DFT results

[r²SCAN+rVV10] low-cristobalite SiO2(101) (single-silanol coverage: 4.9 nm⁻²), band of the O-H stretch of weakly hydrogen-bonded OH bonded to Hf (one mode per cell) at the reacting site before the step O-Hf(C5H5)(OH)2* + H2O → O-Hf(OH)3* + CpH (earlier: HfCp(NMe2)3 binds at O-H and loses NMe2 as HNMe2, then H2O replaces the grafted group's NMe2 with OH, releasing HNMe2 (twice)), supercell cross-section 1.6 nm² (remark: such values missed their lab check in r2SCAN+rVV10; rough for a hydrogen-bonded group): anharmonic frequency (Morse estimate) = 3514 1/cm
[r²SCAN+rVV10] a-InGaZnO4 (6.9 OH/nm²), band of the O-H stretch of hydrogen-bonded OH bonded to In and Zr (one mode per cell) at the reacting site after the step O-ZrCl3* + H2O → O-ZrCl2(OH)* + HCl (earlier: ZrCl4 binds at O-H and loses Cl as HCl), supercell cross-section 1.2 nm² (remark: such values missed their lab check in r2SCAN+rVV10; one small patch, and a learned potential made the glass; other bonds also changed, which the equation doesn't show; the product may have lower forms; rough for a hydrogen-bonded group): anharmonic frequency (Morse estimate) = 2721 1/cm
[r²SCAN+rVV10] NH2/NH-terminated β-Si3N4(0001) (6.0 NH2 nm⁻², 6.0 NH nm⁻²), band of the antisymmetric N-H stretch of weakly hydrogen-bonded NH2 bonded to Si (one mode per cell) at the reacting site after the step Ru(chd)(CO)3 → Ru(chd)(CO)2* + CO (chd = 1,3-cyclohexadiene), supercell cross-section 1.5 nm² (remark: such values missed their lab check in r2SCAN+rVV10; the product may have lower forms; rough for a hydrogen-bonded group): anharmonic frequency (Morse estimate) = 3463 1/cm